Computed values

- RuTi3 (space group P4/mmm): BEEF-vdW electronic density of states near the Fermi level (within about 0.2 eV) 1.327 states/eV per atom, mean magnitude of the group velocity on the Fermi surface 2.765 10⁵ m/s, Drude plasma energy ħω_p averaged over directions 4.535 eV, ab-plane unscreened plasma frequency 4.847 eV, Drude plasma energy ħω_p along the c axis 3.835 eV, ρ × λ (directional average) 8.098 10⁻¹⁶ Ω m²